{"compound": "chromia (Cr2O3)", "space_group": "Pbcn", "lab value": "Cr2O3 (eskolaite, R-3c): formation enthalpy = -1141 kJ/mol, or -2.3651 eV/atom (298 K)", "method": "r²SCAN+U", "formation energy [eV per atom]": -2.3}
{"compound": "Ti9Ge", "space_group": "Cmcm", "method": "DFT-r2SCAN", "formation energy [eV per atom]": -0.1}
{"compound": "TiFeAs", "space_group": "P4/nmm", "system": "no spin", "method": "DFT-r2SCAN", "formation energy [eV per atom]": -0.5}
{"compound": "K2MnPdCl6", "space_group": "P21/c", "method": "r²SCAN+U", "formation energy [eV per atom]": -1.5}
{"compound": "TcRhSi2", "space_group": "Fm-3m", "method": "DFT-r2SCAN", "formation energy [eV per atom]": -0.6}
{"compound": "MnScSb2O6", "space_group": "P1", "method": "r²SCAN+rVV10", "formation energy [eV per atom]": -2.2}
{"compound": "Sr2Mn2N3", "space_group": "C2/c", "method": "DFT-PBE", "formation energy [eV per atom]": -0.6}
{"compound": "LiLaPtPb", "space_group": "F-43m", "method": "DFT-PBE", "formation energy [eV per atom]": -0.7}
{"compound": "Ba7Gd2O10", "space_group": "R-3m", "method": "DFT-HSE06", "formation energy [eV per atom]": -2.8}
{"compound": "α-cristobalite SiO2", "space_group": "P41212", "lab value": "formation enthalpy = -909.5 kJ/mol (α-cristobalite, 298 K)", "method": "DFT-r2SCAN", "formation energy [eV per atom]": -3.0}
{"compound": "10H-silicon carbide", "space_group": "P3m1", "lab value": "SiC (phase not stated): formation enthalpy = -65.3 kJ/mol (298 K, marked uncertain)", "method": "DFT-r2SCAN", "formation energy [eV per atom]": -0.3}
{"compound": "Rb2AgI", "space_group": "R-3m", "method": "r²SCAN+rVV10", "formation energy [eV per atom]": -0.7}
{"compound": "LiHf2AsS3", "space_group": "P-1", "method": "DFT-r2SCAN", "formation energy [eV per atom]": -1.5}
{"compound": "CsAgBr2", "space_group": "I-4m2", "method": "r²SCAN+rVV10", "formation energy [eV per atom]": -1.2}
{"compound": "AgBS3", "space_group": "Cc", "method": "DFT-r2SCAN", "formation energy [eV per atom]": -0.3}
{"compound": "PbZr5Te3Se", "space_group": "P3m1", "method": "DFT-r2SCAN", "formation energy [eV per atom]": -0.9}
{"compound": "Pr3MgAu5", "space_group": "P63/mcm", "method": "DFT-r2SCAN", "formation energy [eV per atom]": -0.8}
{"compound": "V2Re3B3", "space_group": "I4cm", "method": "DFT-r2SCAN", "formation energy [eV per atom]": -0.5}
{"compound": "Sr2FeInO5", "space_group": "Ima2", "method": "r²SCAN+U", "formation energy [eV per atom]": -2.4}
{"compound": "Ca2Rh2Be", "space_group": "C2/c", "method": "DFT-r2SCAN", "formation energy [eV per atom]": -0.4}
{"compound": "Pb3(CO3)2F2", "space_group": "C2", "method": "r²SCAN+rVV10", "formation energy [eV per atom]": -1.8}
{"compound": "BaCuAs", "space_group": "P63/mmc", "method": "DFT-r2SCAN", "formation energy [eV per atom]": -0.9}
{"compound": "Mn7Ir6", "space_group": "I4/mmm", "method": "DFT-r2SCAN", "formation energy [eV per atom]": -0.5}
{"compound": "TlScTe2", "space_group": "R-3m", "method": "DFT-HSE06", "formation energy [eV per atom]": -1.1}